Calculated properties

PtSTe (space group P3m1); LDA (VWN); density of states within about 0.2 eV of the Fermi level 0.267 states/eV per atom
monoclinic Al2CoNi (space group P21), ε_[100] = -3%, uniaxial; PBEsol; density of states within about 0.2 eV of the Fermi level 0.744 states/eV per atom; energy relative to the unstrained cell 7.934 meV/atom; uniaxial stress, positive in tension -7.251 GPa
tetragonal BaCrSb2 (space group I4/mmm), 2 GPa; PBE; density of states within about 0.2 eV of the Fermi level 0.731 states/eV per atom; largest spin moment on one atom 3.194 μB
Y2PTe2S (space group P-3m1); PBEsol; density of states within about 0.2 eV of the Fermi level 0.950 states/eV per atom
rhombohedral As2CdPt (space group R3m), constrained to the MgPtAs2 lattice; PW91; density of states within about 0.2 eV of the Fermi level 0.599 states/eV per atom; mean Fermi velocity 5.476 10⁵ m/s
trigonal PtS2Se2V (space group P-3m1); PBE; density of states within about 0.2 eV of the Fermi level 0.523 states/eV per atom; spin polarisation near the Fermi level 71.37 %; largest spin moment on one atom 1.716 μB
A15 SnTa3; r²SCAN; density of states within about 0.2 eV of the Fermi level 1.017 states/eV per atom
tetragonal InMg (space group P4/mmm), +2% equibiaxial strain in (110), other strain components zero; AM05; density of states within about 0.2 eV of the Fermi level 0.409 states/eV per atom; mean Fermi velocity 12.80 10⁵ m/s; energy relative to the unstrained cell 6.130 meV/atom; mean in-plane stress, positive in tension 1.992 GPa
orthorhombic ordered W0.5Mo0.5 (space group Cmme), +3% equibiaxial strain in (100), other strain components zero; PBEsol; density of states within about 0.2 eV of the Fermi level 0.554 states/eV per atom; mean Fermi velocity 6.985 10⁵ m/s; mean in-plane stress, positive in tension 18.36 GPa
cubic Ir4ScSr (space group F-43m), (001) biaxial strain, ε = +3%; PBEsol; density of states within about 0.2 eV of the Fermi level 0.803 states/eV per atom; energy relative to the unstrained cell 12.90 meV/atom; mean in-plane stress, positive in tension 3.628 GPa
trigonal titanium(IV) sulfide (space group P-3m1), (0001) biaxial strain, ε = +1.5%; GFN1-xTB (tight binding) (remark: doubtful: it relaxed to a cell whose proportions differ from the given one's by over 8%); density of states within about 0.2 eV of the Fermi level 0.409 states/eV per atom; mean Fermi velocity 0.985 10⁵ m/s; energy relative to the unstrained cell 3.422 meV/atom; mean in-plane stress, positive in tension 1.788 GPa
ZnGeP2 (space group I-42d), on the lattice of SnGeP2; PBEsol; density of states within about 0.2 eV of the Fermi level 0.261 states/eV per atom
B2 LiMg (space group Pm-3m); WC; density of states within about 0.2 eV of the Fermi level 0.411 states/eV per atom; mean Fermi velocity 8.948 10⁵ m/s
Mn2NiCuSb2 (space group R3m); RPBE; density of states within about 0.2 eV of the Fermi level 0.367 states/eV per atom; spin polarisation near the Fermi level -0.25 %; largest spin moment on one atom 3.903 μB
orthorhombic C3GeSi4 (space group Amm2); LDA; density of states within about 0.2 eV of the Fermi level 0.105 states/eV per atom
hcp Nb (space group P63/mmc); r²SCAN; density of states within about 0.2 eV of the Fermi level 1.306 states/eV per atom
tetragonal CeOPRu (space group P4/nmm), 5 GPa; PBE (remark: doubtful: the average over energy may be far from the value at the Fermi level itself, and can even change the other way); density of states within about 0.2 eV of the Fermi level 0.264 states/eV per atom; spin polarisation near the Fermi level -3.84 %
B1 hafnium mononitride, 6 GPa; PBEsol+SOC; density of states within about 0.2 eV of the Fermi level 0.290 states/eV per atom; mean Fermi velocity 11.06 10⁵ m/s
rhombohedral Li2Se6SnW (space group R3), constrained to the Li2SnWS6 lattice; PBEsol; density of states within about 0.2 eV of the Fermi level 0.292 states/eV per atom
LaFe2 (space group Fd-3m), spins ferromagnetic; LDA; density of states within about 0.2 eV of the Fermi level 1.182 states/eV per atom; spin polarisation near the Fermi level -40.41 %; largest spin moment on one atom 1.713 μB
orthorhombic InNPb2 (space group Cmcm); LDA; density of states within about 0.2 eV of the Fermi level 0.418 states/eV per atom
Ni2Ge (space group P63/mmc), at 10 GPa; rVV10; density of states within about 0.2 eV of the Fermi level 0.574 states/eV per atom
hexagonal CdN2Si (space group P-6m2); revTPSS; density of states within about 0.2 eV of the Fermi level 0.456 states/eV per atom; mean Fermi velocity 4.104 10⁵ m/s
ZrMoN2 (space group P-6m2); PBEsol; density of states within about 0.2 eV of the Fermi level 0.409 states/eV per atom; mean Fermi velocity 4.611 10⁵ m/s